ordered AgIn₀.₅Ga₀.₅S₂ (I4̄); HSE06; calculated band gap: 1.8 eV
KMgSiP₂ (C2/m); r2SCAN+rVV10; density: 2.26 g/cm³; energy above competing phases: 25 meV/atom; cohesive energy: 3.52 eV/atom